Computed values

We ran PBEsol on cluster of 4 Re atoms on Ir(111) (lowest total energy among the structures sampled, no cluster-surface reaction) (remark: the same calculation in r2SCAN+rVV10 missed its lab check) and found that its binding energy per atom against isolated adatoms (positive if bound) is 0.89 eV, its energy to detach one atom as an isolated adatom is 1.15 eV, its energy per atom relative to the bulk metal is 1.59 eV, its binding energy per atom against free atoms (positive if bound) is 7.20 eV and its energy to split into adsorbed clusters of 2 and 2 atoms is 2.10 eV.

We ran r2SCAN+rVV10 on a 5-atom Sb cluster on TiN(111), with a full layer of NH in the places of the next N (lowest form found, unreacted with the surface) (remark: this method missed its lab check; the intact adatom is only metastable; an idealized termination) and found that its binding energy per atom against isolated adatoms (positive if bound) is 1.83 eV and its energy to detach one atom as an isolated adatom is 1.66 eV.

When cluster of 6 Nb atoms on Ti(0001) (lowest total energy among the structures sampled, no cluster-surface reaction) is calculated with RPBE (remark: the same calculation in r2SCAN+rVV10 missed its lab check; the slab's magnetism may be an artefact), the binding energy per atom against isolated adatoms (positive if bound) is 0.84 eV, the energy to detach one atom as an isolated adatom is 1.08 eV, the energy per atom relative to the bulk metal is 0.58 eV, the binding energy per atom against free atoms (positive if bound) is 5.80 eV, the energy to split into adsorbed clusters of 4 and 2 atoms is 0.96 eV and the energy to split into adsorbed clusters of 3 and 3 atoms is 0.76 eV.

When Ag_4 on single-layer MoSe2 (lowest total energy among the structures sampled, no cluster-surface reaction) is calculated with r2SCAN+rVV10 (remark: this method missed its lab check), the binding energy per atom against isolated adatoms (positive if bound) is 0.86 eV, the energy per atom relative to the bulk metal is 1.46 eV, the binding energy per atom against free atoms (positive if bound) is 1.71 eV and the energy to split into adsorbed clusters of 2 and 2 atoms is 1.35 eV.

When Re_6 on single-layer WS2 (lowest total energy among the structures sampled, no cluster-surface reaction) is calculated with r2SCAN+rVV10 (remark: this method missed its lab check; the intact adatom is only metastable), the binding energy per atom against isolated adatoms (positive if bound) is 3.51 eV and the energy to detach one atom as an isolated adatom is 5.06 eV.

When Sb_6 on clean GaAs(110) (lowest total energy among the structures sampled, no cluster-surface reaction) is calculated with HSE06+D3(BJ)//r2SCAN+rVV10 (remark: the same calculation in r2SCAN+rVV10 missed its lab check), the binding energy per atom against isolated adatoms (positive if bound) is 1.02 eV, the binding energy per atom against free atoms (positive if bound) is 3.10 eV and the energy to split into adsorbed clusters of 4 and 2 atoms is 1.36 eV.

When Zn_2 supported on β-Si3N4 (10-10) with 4.5 NH2 per nm² and 4.5 NH per nm² (lowest total energy among the structures sampled, no cluster-surface reaction) is calculated with rev-vdW-DF2 (remark: the same calculation in r2SCAN+rVV10 missed its lab check), the binding energy per atom against isolated adatoms (positive if bound) is 0.03 eV, the energy to detach one atom as an isolated adatom is 0.06 eV, the energy per atom relative to the bulk metal is 0.88 eV and the binding energy per atom against free atoms (positive if bound) is 0.22 eV.

When a 4-atom iron cluster supported on clean CoSi2(111) with Si-Co-Si trilayer termination (lowest total energy among the structures sampled, no cluster-surface reaction) is calculated with r2SCAN+rVV10 (remark: this method missed its lab check; its magnetic state differs between methods; the flat form isn't level), the binding energy per atom against isolated adatoms (positive if bound) is -0.67 eV, the energy to detach one atom as an isolated adatom is -0.61 eV, the energy per atom relative to the bulk metal is 0.00 eV, the binding energy per atom against free atoms (positive if bound) is 4.89 eV and the energy to split into adsorbed clusters of 2 and 2 atoms is 0.80 eV.

When a 6-atom Nb cluster on bare cubic TaN(100), distorted (lowest form found, unreacted with the surface) is calculated with PBEsol (remark: the same calculation in r2SCAN+rVV10 missed its lab check; rests on an intact structure that is metastable against reacting with the surface; a soft, vacancy-free slab, unlike the real crystal), the binding energy per atom against isolated adatoms (positive if bound) is 1.75 eV, the energy to detach one atom as an isolated adatom is 2.61 eV, the energy per atom relative to the bulk metal is 0.97 eV, the energy to split into adsorbed clusters of 4 and 2 atoms is 2.08 eV and the energy to split into adsorbed clusters of 3 and 3 atoms is 3.21 eV.

We ran rev-vdW-DF2 on Nb_6 on single-layer WSe2 (lowest total energy among the structures sampled, no cluster-surface reaction) (remark: the same calculation in r2SCAN+rVV10 missed its lab check; the intact adatom is only metastable) and found that its binding energy per atom against isolated adatoms (positive if bound) is 2.95 eV and its energy to detach one atom as an isolated adatom is 3.78 eV.

When a 4-atom Sn cluster on α-cristobalite SiO2(101) with 2.4 OSiMe3 and 2.4 OH per nm² (lowest form found, unreacted with the surface) is calculated with rev-vdW-DF2 (remark: the same calculation in r2SCAN+rVV10 missed its lab check; an atom lies within the surface; may include a change of the surface itself; includes the cost of raising sunken adatoms to the surface), the binding energy per atom against isolated adatoms (positive if bound) is 1.80 eV and the energy to detach one atom as an isolated adatom is 2.97 eV.

When Sn2 cluster on defective freestanding 1L-MoS2, with 1 of every 16 top-face S atoms missing (lowest total energy among the structures sampled, no cluster-surface reaction) is calculated with HSE06+D3(BJ)//r2SCAN+rVV10 (remark: the same calculation in r2SCAN+rVV10 missed its lab check; each separated part has a vacancy of its own; the flat form isn't level), the binding energy per atom against isolated adatoms (positive if bound) is -0.41 eV and the energy to detach one atom as an isolated adatom is -0.81 eV.

When cluster of 4 Re atoms on Rh(111) (lowest total energy among the structures sampled, no cluster-surface reaction) is calculated with PBEsol (remark: the same calculation in r2SCAN+rVV10 missed its lab check), the binding energy per atom against isolated adatoms (positive if bound) is 1.02 eV, the energy to detach one atom as an isolated adatom is 1.42 eV, the energy per atom relative to the bulk metal is 1.68 eV, the binding energy per atom against free atoms (positive if bound) is 7.11 eV and the energy to split into adsorbed clusters of 2 and 2 atoms is 2.33 eV.

We ran RPBE on a 5-atom Fe cluster on Ag(111) (lowest form found, unreacted with the surface) (remark: the same calculation in r2SCAN+rVV10 missed its lab check) and found that its binding energy per atom against isolated adatoms (positive if bound) is 1.08 eV, its energy to detach one atom as an isolated adatom is 1.72 eV, its energy per atom relative to the bulk metal is 1.39 eV, its binding energy per atom against free atoms (positive if bound) is 2.88 eV and its energy to split into adsorbed clusters of 3 and 2 atoms is 2.22 eV.

We ran rev-vdW-DF2 on Zn3/4H-SiC(0001):H (one H on each top-layer Si) (lowest total energy among the structures sampled, no cluster-surface reaction) (remark: the same calculation in r2SCAN+rVV10 missed its lab check) and found that its binding energy per atom against isolated adatoms (positive if bound) is 0.08 eV, its energy to detach one atom as an isolated adatom is 0.20 eV, its energy per atom relative to the bulk metal is 0.93 eV and its binding energy per atom against free atoms (positive if bound) is 0.18 eV.

We ran r2SCAN+rVV10 on In_4 on clean TaC(100) (lowest total energy among the structures sampled, no cluster-surface reaction) (remark: this method missed its lab check) and found that its binding energy per atom against isolated adatoms (positive if bound) is 0.37 eV, its energy to detach one atom as an isolated adatom is 0.61 eV, its binding energy per atom against free atoms (positive if bound) is 2.84 eV and its energy to split into adsorbed clusters of 2 and 2 atoms is 0.41 eV.

We ran r2SCAN+rVV10 on Fe_2 on Ru(0001) with every fcc hollow filled by H (minimum-energy geometry found, adsorbate–surface reaction allowed) (remark: this method missed its lab check; it reacts with the surface, and a lower structure may well be missing) and found that its binding energy per atom against isolated adatoms (positive if bound) is 0.56 eV, its energy per atom relative to the bulk metal is 1.02 eV and its binding energy per atom against free atoms (positive if bound) is 3.87 eV.

We ran HSE06+D3(BJ)//r2SCAN+rVV10 on a 2-atom Ti cluster on bare rutile TiO2(110) (lowest form found, unreacted with the surface) (remark: the same calculation in r2SCAN+rVV10 missed its lab check; the intact adatom is only metastable; rests on an intact structure that is metastable against reacting with the surface; the program warned about an electronic state; depends on the slab's thickness) and found that its binding energy per atom against isolated adatoms (positive if bound) is -0.09 eV and its energy to detach one atom as an isolated adatom is -0.18 eV.

We ran HSE06+D3(BJ)//r2SCAN+rVV10 on Ru_6 cluster on the clean m-WO3(001) surface (lowest total energy among the structures sampled, no cluster-surface reaction) (remark: the same calculation in r2SCAN+rVV10 missed its lab check) and found that its binding energy per atom against isolated adatoms (positive if bound) is 0.82 eV, its binding energy per atom against free atoms (positive if bound) is 3.72 eV and its energy to split into adsorbed clusters of 4 and 2 atoms is 2.48 eV.

We ran rev-vdW-DF2 on Ru_3 on clean GaN(10-10) (lowest total energy among the structures sampled, no cluster-surface reaction) (remark: the same calculation in r2SCAN+rVV10 missed its lab check; the intact adatom is only metastable; the flat form isn't level) and found that its binding energy per atom against isolated adatoms (positive if bound) is 1.15 eV and its energy to detach one atom as an isolated adatom is 0.97 eV.

We ran PBEsol on Ta_6 on clean RuAl(110) (lowest total energy among the structures sampled, no cluster-surface reaction) (remark: the same calculation in r2SCAN+rVV10 missed its lab check) and found that its binding energy per atom against isolated adatoms (positive if bound) is -0.03 eV, its energy to detach one atom as an isolated adatom is -0.03 eV, its energy per atom relative to the bulk metal is 0.71 eV, its binding energy per atom against free atoms (positive if bound) is 8.22 eV, its energy to split into adsorbed clusters of 4 and 2 atoms is 0.79 eV and its energy to split into adsorbed clusters of 3 and 3 atoms is 0.71 eV.

We ran HSE06+D3(BJ)//r2SCAN+rVV10 on Re_2 on clean InP(110) (minimum-energy geometry found, adsorbate–surface reaction allowed) (remark: the same calculation in r2SCAN+rVV10 missed its lab check; may include a change of the surface itself; an atom lies within the surface; it reacts with the surface, and a lower structure may well be missing) and found that its binding energy per atom against isolated adatoms (positive if bound) is 1.18 eV and its binding energy per atom against free atoms (positive if bound) is 5.10 eV.

When Sn_4/ZnO(10-10) (wurtzite, bare surface) (lowest total energy among the structures sampled, no cluster-surface reaction) is calculated with HSE06+D3(BJ)//r2SCAN+rVV10 (remark: the same calculation in r2SCAN+rVV10 missed its lab check; rests on an intact structure that is metastable against reacting with the surface), the binding energy per atom against isolated adatoms (positive if bound) is 0.95 eV.

We ran PBEsol on Sn_6 cluster on the bare TiSi2(001) surface of the C54 phase (lowest total energy among the structures sampled, no cluster-surface reaction) (remark: the same calculation in r2SCAN+rVV10 missed its lab check; the thin slab distorts; the surface is metastable, as it has a lower form) and found that its binding energy per atom against isolated adatoms (positive if bound) is -0.04 eV and its energy to split into adsorbed clusters of 4 and 2 atoms is 0.08 eV.

When Mg_2 on β-Mo2N-structured tetragonal W2N(001), bare surface (lowest total energy among the structures sampled, no cluster-surface reaction) is calculated with PBEsol (remark: the same calculation in r2SCAN+rVV10 missed its lab check; the surface is metastable, as it has a lower form), the binding energy per atom against isolated adatoms (positive if bound) is 0.09 eV, the energy to detach one atom as an isolated adatom is 0.18 eV, the energy per atom relative to the bulk metal is -0.47 eV and the binding energy per atom against free atoms (positive if bound) is 2.18 eV.

When Re_4 on single-layer MoTe2 (lowest total energy among the structures sampled, no cluster-surface reaction) is calculated with HSE06+D3(BJ)//r2SCAN+rVV10 (remark: the same calculation in r2SCAN+rVV10 missed its lab check; an atom lies within the surface; includes the cost of raising sunken adatoms to the surface; rests on an intact structure that is metastable against reacting with the surface), the binding energy per atom against isolated adatoms (positive if bound) is -1.25 eV.